| compound | symmetry | case | observed | method | remark | result |
|---|---|---|---|---|---|---|
| PdCuHf2 | #225 | - | - | PET-OMat-S (machine-learned potential) | - | bulk elastic modulus 135 GPa |
| In4GaP2As3 | #119 | - | - | GFN1-xTB (tight binding) | - | volume per atom 26 A^3/atom |
| Al2AgCuCo4 | #65 | - | - | PBEsol | without LO-TO splitting | highest-frequency Γ mode without LO–TO splitting 347 cm^-1 |
| Ni5Ta | #65 | same cell size and shape as VNi5 | - | HISS | - | calculated bandgap energy 0.0 eV |
| Heusler Ga2RhLi | - | - | - | r2SCAN | - | electronic DOS in a window of about ±0.2 eV centered on the Fermi energy 0.343 states/eV per atom; average Fermi velocity 9.038 10⁵ m/s; Drude plasma energy ħω_p averaged over directions 7.556 eV; direction-averaged ρλ 8.239 10⁻¹⁶ Ω m² |
| chalcopyrite zinc silicon diphosphide | - | at 2.5 GPa | ZnSiP2 (I-42d) at ambient pressure: static permittivity = 11.2 | PBEsol | doubtful | static dielectric constant 12 |
| Zr2CN | #51 | - | - | r2SCAN+SOC | - | volume per atom 13 A^3/atom |
| AgBTeSe | I212121 | - | - | HSE06 | - | Te–neighbour distance averaged over the 2 closest atoms 2.292 Å |